DFT results

When Y on La's site next to interstitial O in hexagonal La2O3 (P-3m1) (charge 0, on the O site with 6 La at 2.73 Å, atom: O with 1 O at 1.46 Å, 1 Y at 2.32 Å and 3 La at 2.49 to 3.12 Å, part of the defect) is calculated with PBEsol ΔSCF on r²SCAN geometries (remark: such values missed their lab check), the core-level O 1s binding-energy shift (relative to the mean over O's sites in the perfect crystal) is 2.64 eV.
We ran PBEsol ΔSCF on r²SCAN+rVV10 geometries on an O atom (in H5O3Si2; bonded to H and O; accepting an H bond from O, donating an H bond to O) of the adsorbed product of the step O-SiH2(SiH3)* + O3 → O-SiH(SiH3)(OOOH)* (earlier: Si3H8 binds at O-H and loses SiH3 as SiH4) on α-cristobalite SiO2(101) with 4.9 single silanols per nm² (coverage 0.61 per nm²) (remark: not checked against measurements; the product may have lower forms; less sure, as electrons probably drifted into a level that the hole pulls down) and found that its core-level O 1s binding-energy shift (relative to O bonded to O in gaseous O3) is -2.44 eV.